Computed values

crystal & symmetry & system & method & remark & surface energy σ [J/m²] \\
\hline
SmPN$_{2}$ & Pmmn & (001) facet & r²SCAN & - & 0.36 \\
(SF3)(BF4) & P-4 & (101) surface & r²SCAN+rVV10 & - & 0.08 \\
Ni$_{2}$SrGe & R$\bar{3}$m & (10$\bar{1}$4) facet, no spin & r²SCAN & - & 1.11 \\
Ti$_{3}$ZnBi$_{2}$Sr$_{2}$O$_{12}$ & R3 & (01$\bar{1}$2) facet & r²SCAN & - & 1.03 \\
Dy4 Pb1 Sb3(100) & Pm-3m, no. 221 & - & r²SCAN & - & 0.66 \\
MgGeSe$_{2}$ & R$\bar{3}$m & (21$\bar{3}$4) facet & r²SCAN & perhaps lowered by a distortion & 0.27 \\
SnRhMgSc & F$\bar{4}$3m & (311) facet & r²SCAN & may be polar & 1.04 \\
In$_{3}$LiAs$_{2}$Se$_{2}$ & P$\bar{4}$m2 & (114) facet & r²SCAN+rVV10 & - & 0.62 \\
BaPtSe3 & P63/mmc & (11-20) surface & r²SCAN+rVV10 & perhaps lowered by a distortion & 0.49 \\
Cu3Si & Pmmn & (201) surface & r²SCAN & - & 1.25 \\
AlBeY & P$\bar{6}$m2 & (10$\bar{1}$1) facet & GGA-PBEsol & - & 1.26 \\
Hf$_{4}$Si$_{3}$AsTe$_{4}$ & Pmm2 & (001) facet & r²SCAN & - & 0.06 \\
PtBa & Fm$\bar{3}$m & (100) facet & r²SCAN & - & 0.38 \\
Al$_{9}$Ti & Cmmm & (131) facet & r²SCAN & - & 1.13 \\
Si$_{3}$C$_{2}$S$_{2}$ & P$\bar{4}$m2 & (112) facet & r²SCAN+D4 & - & 1.95 \\
MoTaAs$_{2}$ & P$\bar{6}$m2 & (10$\bar{1}$2) facet & r²SCAN & - & 1.66 \\